DFT results

P_C at a C dangling-bond site backed by three Si atoms near the SiO2/4H-SiC{0001} interface, interface 2 (SiO2 on the carbon face, (000-1), of 4H-SiC), 0.9 Å into the 4H-SiC / r²SCAN (remark: one site in one model; not checked against measurements) / passivation reaction energy (negative if exothermic) exchanging atoms with black P and graphite (Fermi level at mid-gap of 4H-SiC) -0.96 eV